DFT results

Task: estimate the vdW-DF2 result for ordered ZrI0.5Cl0.5Br2 (Amm2, No. 38).
Answer: volume 34.3 Å³ per atom

Task: estimate the WC result for LaYMn2Al6 (Fm-3m, No. 225).
Answer: volume 18.9 Å³ per atom